Formula, System, Functional, Remark, Result
BHN(C(CH3)(NCH3))(CH3)* → Me-amd* + BH* on the Cu(111) surface, "Me-amd: N,N'-dimethylacetamidinate", rev-vdW-DF2, not checked against measurements, ΔE_r (each adsorbed species calculated separately) 0.93 eV
CHCHC(CCH)CHC* → CHCC(CH)CHC* + CH* on Ru(10-15), -, rev-vdW-DF2, not checked against measurements, ΔE_r (each adsorbed species calculated separately) -0.04 eV
the reaction Mo(C2H4)F4* → MoF4* + C2H4* on Mo(110), -, optB88-vdW//rev-vdW-DF2, this method puts whole depositions too far uphill, ΔE_r (each adsorbed species calculated separately) -0.50 eV
low-cristobalite SiO2(101) surface with 4.9 F per 100 Å², "etch step (*O)3SiF + ClF3(g) → (*O)2SiF2 + *OClF2 (ClF3 breaking the Si-O back bond), 1.63 nm² cell", rev-vdW-DF2//r²SCAN+rVV10, not checked against measurements; other bonds change too, energy of the product state with respect to the non-interacting reactants 0.42 eV
elementary step CCHCH2CHCCH2CH2CHO* + O* → CCHCH2CHCCH2CH2CO* + OH* on Ir(111), -, rev-vdW-DF2, not checked against measurements, ΔE_r (each adsorbed species calculated separately) -0.53 eV
reaction Ti(NH2)CpCl3* → TiCpCl3* + NH2* on N/Ti-terminated TiN(100), -, r²SCAN+rVV10//rev-vdW-DF2, this method puts whole depositions too far uphill, ΔE_r (each adsorbed species calculated separately) 1.26 eV
the reaction CH2CHCO* + O* → CHCHCO* + OH* on Rh(111), -, RPBE//rev-vdW-DF2, not checked against measurements, ΔE_r (each adsorbed species calculated separately) 0.40 eV
the reaction SiBrI3* → SiBrI2* + I* on Si-terminated hexagonal MoSi2(10-11), -, r²SCAN+rVV10//rev-vdW-DF2, not checked against measurements; the surface itself rearranges, ΔE_r (each adsorbed species calculated separately) -1.67 eV
Ti(C2H4)Cl3* → TiCl3* + C2H4* on Al-terminated γ-TiAl(110), -, RPBE//rev-vdW-DF2, this method puts whole depositions too far uphill; may include the slab's own magnetism, ΔE_r (each adsorbed species calculated separately) 0.61 eV
surface step AlH3* + ScI3* → AlH3I* + ScI2* on the Al/Sc-terminated (111) face of Al3Sc, -, optB88-vdW//rev-vdW-DF2, this method puts whole depositions too far uphill; a pose with a barely broken bond is lower, ΔE_r (each adsorbed species calculated separately) 1.52 eV
bare W(110), "reaction [S]* + Mo(NMe2)4 → NMe2* + [S]Mo(NMe2)3* (Mo(NMe2)4 = tetrakis(dimethylamido)molybdenum) at a full inhibitor layer of butanethiol (bound by BuSH → C4H9* + S* + ½ H2; 2.7 per nm²), less one molecule per cell,, 1.48 nm² cell", rev-vdW-DF2//r²SCAN+rVV10, not checked against measurements, "reaction energy before product desorption, relative to the separated reactants -0.82 eV; reaction energy to the fully separated products, referenced to the separated reactants 1.91 eV"